the perovskite phase of PbZrO3 (R3c phase, no external stress, a ≤ b ≤ c in pseudocubic notation) was studied in r²SCAN+rVV10 (remark: not checked against measurements), where its average a-axis polar displacement of zirconium atoms equals 0.127 Å, its mean Zr polar displacement ⟨ub⟩ equals 0.127 Å and its average polar displacement of Zr along c equals 0.127 Å.
perovskite BaZrO3 ((001) film at +3% biaxial strain, space group Ima2, pseudocubic axes a ≤ b) was studied in PBEsol (remark: not checked against measurements; functionals disagree on how polar it is), where its average a-axis polar displacement of zirconium atoms equals 0.056 Å, its mean Zr polar displacement ⟨ub⟩ equals 0.056 Å and its average polar displacement of Zr along c equals 0.000 Å.
perovskite BaZrO3 with 1 Ca for Ba in 8 formula units (stress-free, space group Pm, pseudocubic axes a ≤ b ≤ c) was studied in r²SCAN+rVV10 (remark: not checked against measurements; includes local shifts around the defects), where its average a-axis polar displacement of zirconium atoms equals 0.000 Å, its mean Zr polar displacement ⟨ub⟩ equals 0.039 Å and its average polar displacement of Zr along c equals 0.020 Å.